Computed values

amorphous InGaZnO4 with a low mass density of 5.53 g cm⁻³, O atom (bonded to 1 Ga and 2 Zn; to 2 Ga and 1 Zn without the defect; 3.55 Å from the defect) at interstitial H (charge -1; as a hydroxyl; nearest metals Zn at 2.3 Å, In at 2.6 Å, Zn at 2.9 Å, In at 2.9 Å and Ga at 2.9 Å) by DFT-r2SCAN (remark: such values missed their lab check; a learned potential made the glass; metals trap two of the electrons, and in HSE06 such forms are almost never as stable as charge +1) => ¹⁷O quadrupolar coupling constant C_Q -4.47 MHz, quadrupolar asymmetry parameter η_Q 0.72
the reaction SiI3* → SiI2* + I* on Si/Ti-terminated C54-TiSi2(131) (axes a < b < c) by RPBE//rev-vdW-DF2 (remark: not checked against measurements) => reaction energy with each species adsorbed separately -0.53 eV
Cl-covered Ru(0001) (6.0 Cl atoms per nm² on the terrace), etch step *RuO2Cl + *Cl → RuO2Cl2(g) (the Ru is an adatom, and takes Cl from the terrace), 1.01 nm² surface cell by rev-vdW-DF2//r²SCAN+rVV10 (remark: not checked against measurements; its electronic state is in doubt; the saddle may be that of another motion) => activation barrier 0.10 eV, energy barrier of the back reaction from the adsorbed products 0.23 eV, overall barrier height with desorption, max(E_j − E_i) for state j after state i 4.33 eV
the gas-phase dissociative electron attachment e⁻ + SnF(OH)2 → SnF(OH)⁻ + OH by PBE0-D3(BJ)//ωB97X-D3(BJ) (remark: not checked against measurements) => thermochemical threshold E_th(0 K) 0.85 eV
CN* -> C* + N* on Al-terminated RuAl(100) by rev-vdW-DF2 (remark: this method missed its lab check) => transition-state energy relative to the adsorbed reactant 1.99 eV
the gas-phase reaction SiHMe3 → SiMe2 + CH4 by transition-state theory on CCSD(T)//PBE0-D3(BJ) (remark: not checked against measurements) => common logarithm of the unimolecular rate coefficient in the high-pressure limit (s⁻¹), 200 °C -21.2, common logarithm of the unimolecular rate coefficient in the high-pressure limit (s⁻¹), 300 °C -15.1, common logarithm of the unimolecular rate coefficient in the high-pressure limit (s⁻¹), 400 °C -10.8
the reactant complex of the gas-phase oxidative addition Ir(C2H4)Cp + CH3CH2I → Ir(C2H4)(C2H5)CpI, singlet by ωB97X-D3(BJ) => entropy with respect to the infinitely separated reactants (298 K, 1 bar) -177.5 J/(mol K), Hirshfeld charge of the first reactant fragment -0.21 e
N-precovered Mo(110) (4.6 N per nm²) with adsorbed PF3, surface cell area 1.75 nm² by optB88-vdW//rev-vdW-DF2 (remark: the same calculation in rev-vdW-DF2 missed its lab check on clean surfaces; the search may have missed a lower arrangement of the layer; the clean surface's cell may differ in width) => shift in adsorption energy vs. the clean surface (positive if weaker) -0.06 eV
gas-phase abstraction Cu(iPr-amd) + CH3 → Cu(CH3CH(CH2)NC(CH3)NCH(CH3)CH3) + CH4, iPr-amd: N,N'-diisopropylacetamidinate by PBE0-D3(BJ)//ωB97X-D3(BJ) (remark: the same calculation in ωB97M-V missed its lab check on transition metals' reaction enthalpies) => ΔH of reaction at 298 K -51.2 kJ mol⁻¹
Ni2ScSi2 (I4/mmm, No. 139), at the r2SCAN equilibrium geometry by HSE06 + Boltzmann transport with a constant mean free path (remark: not checked against measurements) => three-axis average of the transverse orbital MR at a field-mean free path product of 100 T nm 0.71 %, three-axis average of the transverse orbital MR at a field-mean free path product of 1000 T nm 23 %, orbital contribution to the longitudinal magnetoresistance at Bλ = 100 T nm, averaged over x, y and z 0.36 %, orbital contribution to the longitudinal magnetoresistance at Bλ = 1000 T nm, averaged over x, y and z 12 %
wurtzite AlN (P63mc), B on Al's site next to interstitial N, in its lowest form at each charge by DFT-r2SCAN (remark: the spin is unsure; not checked against measurements) => lowest of the three principal elastic dipole components, charge +1, Fermi level pinned to the VBM (positive = lattice dilation) -6.3 eV, middle principal elastic dipole moment at charge +1, Fermi level at VBM (sign convention: positive expands the crystal) 2.6 eV, largest principal value of the elastic dipole tensor in charge state +1 with the Fermi level at the VBM (positive for lattice expansion) 8.9 eV
diamond cubic silicon, palladium substitutional, charge -1, spin 1/2, about C1 symmetry, nucleus: Si with 3 Si at 2.34 to 2.37 Å and 1 Pd at 2.35 Å, 2.35 Å from the atom with the most spin by PBEsol on HSE06 geometries (remark: not the lowest state that a search found; the ground state is unsure; rough, as it's sensitive to the k-mesh; the isotropic part lacks core polarization) => isotropic HFCC of ²⁹Si -65.1 MHz, axial component b of the ²⁹Si hyperfine tensor (A∥ = a + 2b) -13.4 MHz
polar orthorhombic (Pca21) ZrO2 with Ti on 6.25% of the cation sites, (001) film at +2% biaxial strain, one quasi-random Zr30Ti2O64 cell by r²SCAN+rVV10 => crystal volume per cation-sublattice site 34.64 Å^3, ⟨δ_polar⟩ of the anions from fluorite sites 0.238 Å, mean of the two in-plane normal stresses (positive in tension) 6.9 GPa
bare TiN(100), reaction ZrCl4 → ZrCl3* + Cl*, 1.16 nm² cell, gas at 10 Pa by transition-state theory on r²SCAN+rVV10 (remark: this method missed its lab check on sticking probabilities) => Arrhenius activation energy referenced to the adsorbed state at 250 °C 1.49 eV, log10 of the prefactor of the reaction from the adsorbed state in s⁻¹ at 250 °C 13.4, log k (base 10, k in s⁻¹) for the surface reaction from the adsorbed state at 250 °C -1.0, log10 of the back-reaction rate constant in s⁻¹ at 250 °C 11.5, log10 of the forward turnover frequency in s⁻¹ at 250 °C, neglecting the reverse reaction -1.0
indium gallium oxide (amorphous, 1 In per 1 Ga), O atom (neighbours In at 2.00 Å (which has 4 O), In at 2.04 Å (5 O)), pristine structure from quench run 4, 1 eV line broadening, absolute energy scale set by the measured peak of ZnO by r²SCAN with half a core hole (remark: such values missed their lab check; a learned potential made the glass) => O K-edge XANES onset energy at σ = 0.25 Mb 530.13 eV, O K-edge XAS centroid (528–548 eV) 538.25 eV, energy position of peak 1 of 4 in the O K-edge X-ray absorption near-edge structure 532.2 eV, O K-edge NEXAFS peak energy (2nd peak out of 4) 534.0 eV, O K-edge photoabsorption peak location (no. 3 of 4) 536.6 eV, energy of the 4th of 4 peaks in the oxygen K-edge X-ray absorption spectrum 545.0 eV
slab model of the monoclinic Hf0.5Zr0.5O2 (111) surface (P21/c, free-standing, 2 cation layers), ordering: alternating Hf/Zr planes, surface substitution: O → 2 F, substitutions per face per cell: 4, cell area: 49 Å² by r²SCAN+rVV10 (remark: not checked against measurements; it may have no barrier to the lower form; only metastable) => surface stress σ_s parallel to the 7.29 Å side of the cell (+ tensile, − compressive) -1.63 N/m, surface stress in the in-plane direction orthogonal to the 7.29 Å edge of the surface cell (positive values tensile) 0.34 N/m, absolute shear surface stress along the 7.29 Å lattice vector 0.83 N/m
bcc Mo(110) / C11b Re2Al(103) junction, bottom-to-top order, commensurate at 6:2 surface unit cells, ≤2.8% strain, close-packed directions aligned by PBEsol with spin–orbit coupling + Landauer transport (remark: the same calculation in r2SCAN missed its lab check on sharp joins of pure metals; an idealized interface) => area-normalized resistance 1.71 fΩ m², mean electron reflectivity seen from the lower Mo 72.4 %, mean electron reflection probability for incidence from the upper Re2Al 43.7 %, Landauer conductance per unit area 0.3393 ×10¹⁵ S/m²
O vacancy near the interface of HfO2 on SiO2 on Si(001), 2.1 Å into the amorphous SiO2 from interface 2, the first interface of SiO2 with HfO2, at a site bonded to 2 Si by TASK (remark: one site in one model; one charge is only metastable; includes a wider rearrangement of the stack; not converged with the cell's size; the same calculation in HSE06 missed its lab check) => +2/+1 trap level above the silicon valence band edge -0.04 eV, +1/0 trap level above the silicon valence band edge -0.56 eV
Cu/Cu(111), single adatom at an A-type step with alternating Cu and Si edge atoms by transition-state theory on r²SCAN+rVV10 (remark: this method missed its lab check on barriers; the added element's arrangement is assumed; only a scale, as the barrier is under 3 kT) => terrace site-to-site jump frequency per path at 250 °C 2.3e+11 s⁻¹, terrace site-to-site jump frequency per path at 400 °C 3.8e+11 s⁻¹
rutile TiO2 with 1 Al for Ti and 1 Ta for Ti in 8 formula units, lowest arrangement found, (001) film at -2% biaxial strain, space group Cm, the ideal rutile cell's axes a ≤ b, single domain at 0 K and fixed strain by DFT-PBEsol (remark: the same calculation in r2SCAN+rVV10 missed its lab check; the cell is polar, so this may be a frozen ferroelectric's response; undoped rutile TiO2 comes out much too soft) => smallest principal component of the static permittivity tensor 89.1, intermediate principal static dielectric constant 99.9, highest principal value of the static permittivity tensor 165
vacancy-compensated Gd-doped Hf0.5Zr0.5O2 (monoclinic, P21/c) with 6.25% Gd on cation sites and 1.56% vacancies on O sites, fully relaxed, single Hf15Zr15Gd2O63 SQS by r²SCAN+rVV10 (remark: not checked against measurements) => Hill bulk modulus, B_H 190 GPa, Hill shear modulus, G_H 91 GPa
reaction MoCl5* + SiH3* → MoCl4* + SiH3Cl* on Si-terminated hexagonal MoSi2(10-11) by harmonic transition-state theory on RPBE//rev-vdW-DF2 (remark: the surface itself rearranges; close to its periodic image, so may depend on the cell's size; only an estimate, as no saddle converged) => log10 of the forward rate constant in s⁻¹ at 200 °C, per site at unit coverages -0.9, log10 of the forward rate constant in s⁻¹ at 300 °C, per site at unit coverages 1.5, log10 of the forward rate constant in s⁻¹ at 400 °C, per site at unit coverages 3.2, 300 °C reverse rate constant per site at unit coverages, log10(k/s⁻¹) -1.6
product complex (PC) for PtCl2(CO)2 + HCOOH → Pt(HCOO)Cl(CO)2 + HCl (protolysis, gas phase), total electron spin 0 by r²SCAN-D4//ωB97X-D3(BJ) (remark: not checked against measurements) => relative enthalpy ΔH at 298 K (isolated reactants taken as zero) 7.8 kJ mol⁻¹
gaseous AuMe(CNMe)⁻, doublet, anion of: methyl(methyl isocyanide)gold by ωB97X-D3(BJ) => Hirshfeld atomic charge of Au 0.01 e, charge on the methyl ligand from Hirshfeld population analysis -0.43 e, Hirshfeld charge on the methyl isocyanide ligand -0.58 e, Hirshfeld spin density on Au 0.14, Hirshfeld spin population on CH₃ 0.03, Hirshfeld spin population on the methyl isocyanide ligand 0.83